Simulation summary

Crystal & Symmetry & System & Functional & Remark & Result \\
\hline
tetragonal Zr4TiIn & P4/mmm & - & hybrid DFT (HSE06) & - & formation enthalpy -0.08 eV atom⁻¹ \\
monoclinic CH2ClF & P2_1 & at p = 2 GPa & DD-PBE0 & - & calculated energy band gap 10.45 eV \\
rhombohedral RbAgF2 & R-3m & - & DFT (r2SCAN) & doubtful & hole eff. mass (directional harmonic avg.) 4.383 m0 \\
orthorhombic Ta2NiSi2 & Immm & - & DFT (r2SCAN) & - & mean atomic volume 13.9 Å3/atom \\